First-principles data

r2SCAN+rVV10 predicts that the band of the Si-O stretch of OH bonded to Al and Si (mixed with the Al-O stretch of OH bonded to Al; one mode per cell) at the reacting site after the step Al-O-H* + Hf(NMe2)4 → Al-O-Hf(NMe2)3* + HNMe2 (earlier: AlMe3 monomer binds at O-H and loses Me as CH4, then H2O replaces the grafted group's Me with OH, releasing CH4 (twice)) on α-cristobalite SiO2(101) with a single-silanol density of 4.9 nm⁻² (cell area 1.6 nm²) (remark: the product may have lower forms) has a mean bond distance of the stretching bonds of 1.696 Å and a bond-parallel Cartesian force constant k∥ between the two bonded atoms of 16.5 eV/Å².